Compound & Case & Method & Remark & Energy of defect formation with the Fermi level at the gap centre [eV] & Stable charge state q at midgap E$_{F}$ [e] \\
\hline
fluorite calcium fluoride & Pd interstitial, each chemical potential set to the energy per atom of the pure element & rev-vdW-DF2 with HSE06 band edges & a lower state may be missing; not checked against measurements & 4.80 & 1 \\